Calculated properties

Q: What does PBEsol give for Mn3Al in Pm-3n?
A: The theoretical density is 7.125 g cm⁻³, the average nearest-neighbour interatomic distance is 2.302 angstrom, the cell length a is 4.471 angstrom and the mean distance between the manganese site and the 14 closest atoms is 2.598 angstrom.

Q: What does PBE+D3(BJ) give for PbSrAsBr in Pmm2?
A: The theoretical density is 4.421 g cm⁻³, the average nearest-neighbour interatomic distance is 2.871 angstrom, the cell length a is 4.287 angstrom, the unit-cell parameter b is 5.113 angstrom, the lattice parameter c is 7.705 angstrom and the mean distance between the bromine site and the 2 closest atoms is 2.956 angstrom.

Task: estimate the PBEsol result for fcc copper.
Answer: theoretical density 9.215 g cm⁻³, average nearest-neighbour interatomic distance 2.530 angstrom, cell length a 3.578 angstrom and mean distance between the copper site and the 12 closest atoms 2.530 angstrom
In experiments on it, the density is 8.92 g/cm³ (fcc, 298 K) and a = 3.61 Å (fcc, 298 K).

Task: estimate the PBEsol result for cadmium indium selenide (CdIn2Se4) in Fmm2.
Answer: theoretical density 5.572 g cm⁻³ and average nearest-neighbour interatomic distance 2.614 angstrom
As measured, CdIn2Se4 (P-42m) has a density of 5.54 g/cm³ (direct experimental density, not x-ray).

Q: What does r2SCAN give for ordered SnHf0.5Ti0.5O3 in Fm-3m?
A: The theoretical density is 7.207 g cm⁻³, the average nearest-neighbour interatomic distance is 2.141 angstrom, the cell length a is 8.020 angstrom and the mean distance between the tin site and the 12 closest atoms is 2.836 angstrom.

Q: What does PBE give for 3C-silicon carbide in F-43m (uniaxial strain ∥ [001]: -1.5%)?
A: The theoretical density is 3.194 g cm⁻³, the average nearest-neighbour interatomic distance is 1.892 angstrom, the minimum first-shell distance around C is 1.892 angstrom, the largest C–ligand distance in the first coordination shell is 1.892 angstrom and the mean strain normal to the load axis is 0.388 %.
As measured, unstrained SiC (β, F-43m) has a density of 3.2 g/cm³ (powder).

Task: estimate the PBEsol result for Li2TiO3 in C2/c.
Answer: theoretical density 3.560 g cm⁻³, average nearest-neighbour interatomic distance 1.981 angstrom, cell length a 5.136 angstrom, unit-cell parameter b 8.558 angstrom, lattice parameter c 5.020 angstrom and conventional unit-cell parameter β 111.9 deg
Experimentally, Li2TiO3 (β, C2/c) has a density of 3.413 g/cm³ (ceramic, biphasic sample, nominal 20 mol% Li2TiO3 in Li4SiO4, XRD Rietveld refinement).

Task: estimate the LDA result for TaSi in Cmmm.
Answer: theoretical density 11.43 g cm⁻³, average nearest-neighbour interatomic distance 2.567 angstrom, cell length a 3.509 angstrom, unit-cell parameter b 4.618 angstrom, lattice parameter c 3.748 angstrom and mean distance between the tantalum site and the 12 closest atoms 2.814 angstrom